Simulation summary

AlLiC (No. 216); r2SCAN meta-GGA; total magnetic moment per atom 0.0 Bohr magnetons per atom
Na2KB3O6 (No. 5); r2SCAN meta-GGA; ΔEf -2.4 eV atom⁻¹
AlTc2 (No. 139); r2SCAN meta-GGA; mean atomic volume 14 A^3/atom
RbPS3 (R3m); r²SCAN+rVV10; mean atomic volume 29 A^3/atom
Mg4BaP (No. 65); r2SCAN meta-GGA; ΔEf -0.4 eV atom⁻¹
RuFeP8 (No. 5); r2SCAN meta-GGA; ΔEf -0.4 eV atom⁻¹
GeS2 (I-42d); r2SCAN meta-GGA; total magnetic moment per atom 0.0 Bohr magnetons per atom
AlGaSe3 (No. 36); a calculation of effective masses (r²SCAN on HSE06+D3's structure, without spin-orbit coupling); average effective mass of holes 0.92 m_e; electron DOS mass 0.75 m_e; electron effective mass in the lightest direction 0.28 m_e; m*e along the heaviest axis 1.24 m_e; energy of the next band above the CBM at the same k-point, relative to the CBM 0.72 eV; density of states effective mass of holes mdh 1.55 m_e
Tc3B4C (No. 187); r2SCAN meta-GGA; mean atomic volume 9 A^3/atom
CsBr3 (No. 166); r2SCAN meta-GGA; static dielectric constant κ 8
InAuMg (No. 216), wavelength: 633, thickness: 10; PBE, for the best-conducting or the mean polarisation; lowest plasmon energy for the electric field along the most conductive direction or averaged over directions 7.90 eV
MgSe2C2N2 (No. 12); HSE06 hybrid DFT; calculated band gap 4.4 eV
Al3In3Si5O16 (No. 1); r²SCANh; calculated band gap 3.0 eV
Li4TiO4 (Cmcm); r²SCAN+rVV10; crystal density 2.64 g/cm3; E_hull (compound itself excluded from the hull) 4 meV/atom; cohesive energy (E_coh) 5.14 eV atom⁻¹
In2Na2KAs3 (No. 115); r2SCAN meta-GGA; total magnetic moment per atom 0.0 Bohr magnetons per atom
PdHgF6 (No. 148); r²SCAN+rVV10; ΔEf -1.6 eV atom⁻¹